DFT results

Calculations on neutral C on the S site in Hf8C3N3S2 [No. 164] (48-atom simulation cell) with r²SCAN yield an average outward movement of the atoms coordinating the defect site of -0.187 angstrom and a maximum change in position of a host atom of 0.207 angstrom. Calculations on a neutral Te monovacancy (site 3 of 4) in Pt5PdTe12 [No. 12] (36-atom simulation cell) with r2SCAN+D3(BJ) yield an average outward movement of the atoms coordinating the defect site of 0.054 angstrom and a maximum change in position of a host atom of 0.110 angstrom. Calculations on a neutral Pb monovacancy (next to 7 F) in Pb7F12Cl2 [No. 174] (42-atom simulation cell) with HSE yield an average outward movement of the atoms coordinating the defect site of 0.309 angstrom and a maximum change in position of a host atom of 0.651 angstrom. With r²SCAN, we obtain for a neutral Ca monovacancy in CaPdRuGe2 [No. 119] (25-atom simulation cell) an average outward movement of the atoms coordinating the defect site of -0.002 angstrom and a maximum change in position of a host atom of 0.048 angstrom. Calculations on a neutral Se vacancy in Ba2Cu2SSe2 [C2/m] (28-atom cell) with HSE yield an average outward movement of the atoms coordinating the defect site of -0.183 angstrom and a maximum change in position of a host atom of 0.371 angstrom. Calculations on neutral Al on the Co site (next to 7 Al and 1 Ti) in TiCo6Al5 [No. 65] (36-atom simulation cell) with r²SCAN yield an average outward movement of the atoms coordinating the defect site of 0.104 angstrom and a maximum change in position of a host atom of 0.128 angstrom. Calculations on a neutral Rh-on-Nb antisite in Nb6MnRh [Pm-3] (32-atom cell) with r²SCAN yield an average outward movement of the atoms coordinating the defect site of -0.016 angstrom and a maximum change in position of a host atom of 0.091 angstrom. With r²SCAN, we obtain for a neutral Te vacancy (site 2 of 2) in SrAl2Te4 [Cccm] (28-atom cell) an average outward movement of the atoms coordinating the defect site of -0.165 angstrom and a maximum change in position of a host atom of 0.337 angstrom. Calculations on a neutral Pd monovacancy (site 1 of 2) in CaPd6In6 [No. 12] (26-atom simulation cell) with r²SCAN yield an average outward movement of the atoms coordinating the defect site of -0.046 angstrom and a maximum change in position of a host atom of 0.091 angstrom. With r²SCAN, we obtain for a neutral Au monovacancy (site 1 of 5) in Mg2Au9 [No. 2] (33-atom simulation cell) an average outward movement of the atoms coordinating the defect site of -0.054 angstrom and a maximum change in position of a host atom of 0.091 angstrom. Calculations on a neutral Ru monovacancy in RuPdSi4 [No. 166] (24-atom simulation cell) with r²SCAN yield an average outward movement of the atoms coordinating the defect site of -0.182 angstrom and a maximum change in position of a host atom of 1.422 angstrom. With r²SCAN, we obtain for a neutral Hf monovacancy in HfZrTi2N4 [No. 123] (32-atom simulation cell) an average outward movement of the atoms coordinating the defect site of 0.037 angstrom and a maximum change in position of a host atom of 0.164 angstrom. Calculations on neutral Ni on the Sn site (site 2 of 2) in Ni3Ag3Sn2 [No. 25] (32-atom simulation cell) with r²SCAN yield an average outward movement of the atoms coordinating the defect site of -0.069 angstrom and a maximum change in position of a host atom of 0.247 angstrom. With r2SCAN+D3(BJ), we obtain for a neutral Se-on-Ga antisite (site 1 of 4) in Ga4TeSe3 [P21/m] (32-atom cell) an average outward movement of the atoms coordinating the defect site of 0.235 angstrom and a maximum change in position of a host atom of 0.870 angstrom. With r²SCAN, we obtain for neutral Ta on the Na site (4-fold site) in sodium metatantalate [No. 63] (40-atom simulation cell) an average outward movement of the atoms coordinating the defect site of -0.259 angstrom and a maximum change in position of a host atom of 0.309 angstrom. With r²SCAN, we obtain for a neutral Ga monovacancy in CsGaSe2 [No. 15] (32-atom simulation cell) an average outward movement of the atoms coordinating the defect site of -0.163 angstrom and a maximum change in position of a host atom of 0.821 angstrom. Calculations on neutral B on the Al site in rhombohedral NdAl3B4O12 (40-atom simulation cell) with GGA-PBEsol yield an average outward movement of the atoms coordinating the defect site of 0.033 angstrom and a maximum change in position of a host atom of 0.332 angstrom. With r²SCAN, we obtain for a neutral Al vacancy in IrCuAl2 [Fm-3m] (32-atom cell) an average outward movement of the atoms coordinating the defect site of -0.062 angstrom and a maximum change in position of a host atom of 0.157 angstrom. With r²SCAN, we obtain for neutral W on the Mo site (site 1 of 2) in TaWMo2N4 [No. 5] (24-atom simulation cell) an average outward movement of the atoms coordinating the defect site of -0.030 angstrom and a maximum change in position of a host atom of 0.035 angstrom. With r²SCAN, we obtain for a neutral La monovacancy (8-fold site) in La3YGa4 [No. 123] (32-atom simulation cell) an average outward movement of the atoms coordinating the defect site of -0.659 angstrom and a maximum change in position of a host atom of 0.659 angstrom. Calculations on neutral Pb on the Po site in lead polonide [No. 225] (32-atom simulation cell) with r²SCAN yield an average outward movement of the atoms coordinating the defect site of -0.022 angstrom and a maximum change in position of a host atom of 0.022 angstrom. With r²SCAN, we obtain for a neutral B-on-N antisite (next to 1 B) in GaAl6BN8 [F-43m] (32-atom cell) an average outward movement of the atoms coordinating the defect site of 0.133 angstrom and a maximum change in position of a host atom of 0.140 angstrom. With HSE, we obtain for neutral Sn on the Mg site (4-fold site) in Mg4SnSiO8 [No. 12] (28-atom simulation cell) an average outward movement of the atoms coordinating the defect site of 0.096 angstrom and a maximum change in position of a host atom of 0.242 angstrom. Calculations on neutral Sr on the Ag site in Ba2SrAg2 [No. 127] (30-atom simulation cell) with r²SCAN (remark: doubtful: the result may have an error that comes from the set-up or the analysis) yield an average outward movement of the atoms coordinating the defect site of 0.181 angstrom.